Calculated properties

Q: What does PBEsol (partly with r2SCAN force constants) + T-matrix and Boltzmann transport give for an Ag dopant on a C site in 4H-silicon carbide (4H phase, 1×10²⁰ cm⁻³ defects on C h sites, charge state +3, without free-carrier scattering, orientationally averaged) (remark: the same calculation in r2SCAN missed its lab check on dopants that give free carriers; the defect's scattering is probably a little low; from a small supercell, whose images affect the defect strongly)?
A: The lattice thermal conductivity κL at 300 K including only the force-constant perturbation of the defect is 170 W/(m·K).